CuNi4Zn5 [P4/mmm] | MACE-MPA-0 (machine-learned potential) | softest optical mode frequency at q = 0 (negative if unstable): 63.19 cm^-1
RhSn2 [#140], +2% biaxial strain in the (110) plane | hybrid DFT (HSE06) | softest optical mode frequency at q = 0 (negative if unstable): 88.54 cm^-1
Y4Hg3Zn [P4/mmm], at 8 GPa | DFT (r2SCAN) | softest optical mode frequency at q = 0 (negative if unstable): 49.06 cm^-1
Mg2BrI3 [#6], +1.5% uniaxial strain along [010] | rVV10 | softest optical mode frequency at q = 0 (negative if unstable): 59.62 cm^-1
HgZnS2 [Pna21], +2% biaxial strain in the (001) plane, other dimensions held | PET-MAD-S 1.6 (machine-learned potential) | softest optical mode frequency at q = 0 (negative if unstable): 27.90 cm^-1
HgZn3Se3Te [#156] | Stillinger-Weber (force field) | softest optical mode frequency at q = 0 (negative if unstable): 37.70 cm^-1
Sc2TiNbO7 [#8] | DFT (PBEsol) | softest optical mode frequency at q = 0 (negative if unstable): 96.72 cm^-1
scandium oxysulfide [#164], -4.5% uniaxial strain along [0001] | DFT (r2SCAN) | softest optical mode frequency at q = 0 (negative if unstable): 207.2 cm^-1 | average lattice thermal conductivity at room temperature: 17.42 W/(m K) | in-plane (⊥ c) lattice thermal conductivity at room temperature: 18.21 W/(m K) | c-axis lattice thermal conductivity at room temperature: 15.84 W/(m K) | isotopically pure lattice thermal conductivity κ_pure at room temperature, averaged over x, y and z: 17.54 W/(m K)
BaPtAlSn2 [Imm2], on the lattice of BaPtInSn2 | MACE-MPA-0 (machine-learned potential) | softest optical mode frequency at q = 0 (negative if unstable): 48.34 cm^-1
Ni6TaSb [#65] | DFT (PBEsol) | softest optical mode frequency at q = 0 (negative if unstable): 92.38 cm^-1
InGa4Al3Sb8 [#160] | DFT (PBEsol) | softest optical mode frequency at q = 0 (negative if unstable): 22.27 cm^-1 | average lattice thermal conductivity at room temperature: 12.67 W/(m K) | in-plane (⊥ c) lattice thermal conductivity at room temperature: 14.36 W/(m K) | c-axis lattice thermal conductivity at room temperature: 9.291 W/(m K) | isotopically pure lattice thermal conductivity κ_pure at room temperature, averaged over x, y and z: 12.84 W/(m K)
PbSnTe2 [#160], +2.4% uniaxial strain along [1-100] | DFT (r2SCAN) | softest optical mode frequency at q = 0 (negative if unstable): 37.04 cm^-1
ZnSiAsSb [#9] | PET-MAD-S 1.6 (machine-learned potential) | softest optical mode frequency at q = 0 (negative if unstable): 69.80 cm^-1
Be2ZnSSe2 [Cmc21] | DFT (PBEsol) | softest optical mode frequency at q = 0 (negative if unstable): 80.06 cm^-1 | average high-frequency dielectric constant: 6.225 | isotropically averaged refractive index n(λ → ∞): 2.495
Sn4GeSi3 [#160] | DFT (r2SCAN) | softest optical mode frequency at q = 0 (negative if unstable): 30.62 cm^-1
HgSnSe [Cmme], +1% biaxial strain in the (001) plane | r2SCAN+rVV10 | softest optical mode frequency at q = 0 (negative if unstable): -58.43 cm^-1